Calculated properties

Formula, System, Method, Remark, Result
O at the (310)[001] Σ5 STGB of bcc Mo, "interstitial, 6.37 solute atoms per nm²", LAK + Landauer transport, the same calculation in r2SCAN missed its lab check on pure metals' clean boundaries, impurity-induced excess boundary resistance (resistance × area) 0.363 fΩ m²; RA 1.07 fΩ m²; electron reflection coefficient R (mean) 55.8 %; Landauer conductance per unit area 0.5237 ×10¹⁵ S/m²
Cu-decorated Σ7 (213̄0)[0001] STGB of HCP Ru, "substituting for Ru, 3.28 solute atoms per nm²", PBEsol + Landauer transport, the same calculation in r2SCAN missed its lab check on pure metals' clean boundaries; the solute changed the boundary's structure; may not be converged, impurity-induced excess boundary resistance (resistance × area) 0.013 fΩ m²; RA 0.592 fΩ m²; electron reflection coefficient R (mean) 46.3 %; Landauer conductance per unit area 0.7820 ×10¹⁵ S/m²
Σ5 (310)[001] symmetric tilt GB in CsCl-type RuAl with Ta on Ru sites, 3.55 solute atoms per nm², LAK + Landauer transport, the same calculation in r2SCAN missed its lab check on pure metals' clean boundaries; may not be converged, impurity-induced excess boundary resistance (resistance × area) 0.63 fΩ m²; RA 3.20 fΩ m²; electron reflection coefficient R (mean) 80.6 %; Landauer conductance per unit area 0.2521 ×10¹⁵ S/m²
B at the Σ3(111)[11̄0] coherent twin boundary in fcc Rh, "interstitial, 5.33 solute atoms per nm²", r2SCAN + Landauer transport, this method missed its lab check on pure metals' clean boundaries; the solute hardly binds there; the solute's site lies off the boundary plane; may not be converged, impurity-induced excess boundary resistance (resistance × area) 0.131 fΩ m²; RA 0.205 fΩ m²; electron reflection coefficient R (mean) 31.2 %; Landauer conductance per unit area 1.523 ×10¹⁵ S/m²
Ag at the Σ5 (001) twist grain boundary in fcc Cu, "substituting for Cu, 3.13 solute atoms per nm²", r2SCAN + Landauer transport, this method missed its lab check on pure metals' clean boundaries; may not be converged, impurity-induced excess boundary resistance (resistance × area) 0.006 fΩ m²; RA 0.164 fΩ m²; electron reflection coefficient R (mean) 15.3 %; Landauer conductance per unit area 0.9372 ×10¹⁵ S/m²
Σ9 (221)[11̄0] symmetric tilt grain boundary in CsCl-type NiAl doped with interstitial carbon, 4.06 solute atoms per nm², LAK + Landauer transport, the same calculation in r2SCAN missed its lab check on pure metals' clean boundaries; a lower structure may exist; may not be converged, impurity-induced excess boundary resistance (resistance × area) 0.090 fΩ m²; RA 1.27 fΩ m²; electron reflection coefficient R (mean) 57.4 %; Landauer conductance per unit area 0.4508 ×10¹⁵ S/m²
Mo on the Ni site at the (110) twin boundary in MnP-type NiSi, 1.47 solute atoms per nm², LAK + Landauer transport, the same calculation in r2SCAN missed its lab check on pure metals' clean boundaries; may not be converged, impurity-induced excess boundary resistance (resistance × area) 0.43 fΩ m²; RA 1.62 fΩ m²; electron reflection coefficient R (mean) 49.3 %; Landauer conductance per unit area 0.3040 ×10¹⁵ S/m²
substitutional P on Cu sites at the θ-CuAl₂ (101)[010] symmetric tilt boundary, 1.08 solute atoms per nm², PBEsol + Landauer transport, the same calculation in r2SCAN missed its lab check on pure metals' clean boundaries; a lower structure of the clean boundary exists; the solute hardly binds there; the solute's site lies off the boundary plane; may not be converged, impurity-induced excess boundary resistance (resistance × area) 0.123 fΩ m²; RA 0.761 fΩ m²; electron reflection coefficient R (mean) 43.5 %; Landauer conductance per unit area 0.5716 ×10¹⁵ S/m²
Mn substituting for Mo at the (112)[1-10] symmetric tilt grain boundary in C11b MoSi2, 1.22 solute atoms per nm², PBEsol + Landauer transport, "the same calculation in r2SCAN missed its lab check on pure metals' clean boundaries; the functionals differ widely on the added resistance; what a magnetic solute adds depends strongly on the functional; the functionals differ on the solute's moment; may not be converged; sensitive to the cell, as the crystal has few channels; its magnetic state is unsure", impurity-induced excess boundary resistance (resistance × area) 1.1 fΩ m²; RA 14.8 fΩ m²; electron reflection coefficient R (mean) 68.1 %; Landauer conductance per unit area 0.04602 ×10¹⁵ S/m²
W substituting for Si at the Σ11 (113)[11̄0] symmetric tilt grain boundary in fluorite CoSi₂, 2.13 solute atoms per nm², LAK + Landauer transport, the same calculation in r2SCAN missed its lab check on pure metals' clean boundaries; may not be converged, impurity-induced excess boundary resistance (resistance × area) 2.23 fΩ m²; RA 4.29 fΩ m²; electron reflection coefficient R (mean) 77.4 %; Landauer conductance per unit area 0.1802 ×10¹⁵ S/m²
interstitial C at the asymmetric 52.2° grain boundary (3 -4 0)/(2 -11 10) (Σ75) in fcc Ir, "site ranked 19 of 160 from the most stable by a learned potential, 0.9 solute atoms per nm²", PBEsol + Landauer transport, the same calculation in r2SCAN missed its lab check on pure metals' clean boundaries, impurity-induced excess boundary resistance (resistance × area) 0.025 fΩ m²; RA 0.598 fΩ m²; R̄ (incident from (3 4̄ 0) grain) 55.3 %; R̄ (incident from (2 1̄1 10) grain) 54.7 %; Landauer conductance per unit area 0.9200 ×10¹⁵ S/m²
C at the Σ3 [11̄0] symmetric tilt grain boundary with (111) boundary plane in bcc W, "interstitial, 5.75 solute atoms per nm²", PBEsol + Landauer transport, the same calculation in r2SCAN missed its lab check on pure metals' clean boundaries; the functionals differ widely on the added resistance; may not be converged, impurity-induced excess boundary resistance (resistance × area) 0.34 fΩ m²; RA 1.75 fΩ m²; electron reflection coefficient R (mean) 61.9 %; Landauer conductance per unit area 0.3540 ×10¹⁵ S/m²
P substituting for Si at the (113) twin boundary in C54 TiSi2, "2.79 solute atoms per nm², with a the shortest axis and c the longest", PBEsol + Landauer transport, the same calculation in r2SCAN missed its lab check on pure metals' clean boundaries; may not be converged, impurity-induced excess boundary resistance (resistance × area) 0.31 fΩ m²; RA 1.97 fΩ m²; electron reflection coefficient R (mean) 54.1 %; Landauer conductance per unit area 0.2754 ×10¹⁵ S/m²